Simulation summary

According to r²SCAN+rVV10, polar o-HfO2 with 6.25% of the cations replaced by Ba and 3.12% of the O sites left vacant as compensation ((001) film, 0% biaxial strain, one Hf30Ba2O62 SQS) (remark: not checked against measurements) has an a-axis length of 5.278 Å, a lattice constant b of 5.013 Å and a c-axis lattice parameter of 5.103 Å. At the DFT-r2SCAN level, an O atom (bonded to 3 In and 1 Zn; 2.75 Å from the defect) at an O vacancy holding one H (charge -1; as H on metal; the missing O was bonded to 2 In and 1 Zn; nearest metals In at 2.0 Å, In at 2.1 Å, Zn at 2.7 Å, Zn at 3.5 Å and In at 3.6 Å) in amorphous InGaZnO4 of low density (5.53 g/cm³) (remark: not checked against measurements; a learned potential made the glass; it may ionize in a larger cell; metals trap two of the electrons, and in HSE06 such forms are almost never as stable as charge +1; without the cell's charged background, about 0.2 eV higher per unit of positive charge; with the core hole its sign may differ) shows an O 1s binding energy shift without final-state effects, relative to the O average in the defect-free film of -0.17 eV and a change in the atom's initial-state O 1s binding energy on introducing the defect of 0.03 eV. At the ωB97M-V without VV10//ωB97X-D3(BJ) level, gaseous CF3CF2CH3 (name: 1,1,1,2,2-pentafluoropropane) shows a μ of 2.33 D and an isotropic static electronic polarizability of 6.43 Å3. At the r²SCAN on HSE06 geometries level, a vacancy of Ge next to a vacancy of O in rutile GeO2 (P42/mnm) (charge -1, spin 1/2, about Cs symmetry, nucleus: Ge with 6 O at 1.74 to 1.96 Å, 1.91 Å from the atom with the most spin) shows a ⁷³Ge NQCC (eQV_zz/h) of 32.6 MHz and a Voronoi spin population of the atom of -0.009 electrons.